Calculated properties

Compound, Symmetry, System, Functional, Remark, Result
Ti₄Ru₃Ag, #69, -, PBEsol, -, formation energy -0.5 eV per atom
Sr₃Zn₁₁, #71, -, MACE-MPA-0 (machine-learned potential), -, shear modulus (Hill average) 17.19 GPa; Young's modulus (Hill average) 45.45 GPa; Poisson's ratio (Hill average) 0.322
YZn3, Pnma, "(001) surface, 14.9 Å film", HSE06, doubtful: it includes the strain energy of another functional's geometry, surface energy 1.3 J/m²
1T-titanium diselenide, #164, -, HSE06, -, density of states within about 0.4 eV of the Fermi level 0.150 states/eV per atom
Zr₆RhAl₂, #189, -, vdW-DF, -, density of states within about 0.4 eV of the Fermi level 1.042 states/eV per atom
Mg₄PdAg₂, #166, "point defect Pt_Ag, 1 out of 8", PET-MAD-S 1.6 (machine-learned potential), -, substitution energy -1.7 eV
TaRuCoZn, #216, "point defect Ta_Co[0], 32-atom cell, μ_i = μ_i(pure element)", r²SCAN, -, formation energy 2.0 eV
AgAl, #42, "point defect Au_Ag (site 2 of 4), 1 out of 12", PBEsol, doubtful: it relaxed to a cell whose proportions differ from the given one's by over 8%, density of states within about 0.4 eV of the Fermi level 0.345 states/eV per atom
TiMo2TaSi4, Pmm2, -, r²SCAN, -, density of states within about 0.4 eV of the Fermi level 0.439 states/eV per atom
La₂CuPd₅Ni₄, #65, -, r²SCAN, -, density 9.351 g/cm³; mean distance to the nearest neighbour 2.600 Å; lattice constant a 5.374 Å; lattice constant b 8.962 Å; lattice constant c 8.172 Å; mean distance from Pd to its 8 nearest neighbours 2.605 Å
Cs₂SnBrI₃, #71, "(100) surface, 8.6 Å slab", HSE06, -, ionization energy 4.9 eV
zircon-type lutetium orthovanadate, #141, "point defect Na_V, 1 out of 6", BLYP, doubtful: it includes the strain energy of another functional's geometry, substitution energy 12.5 eV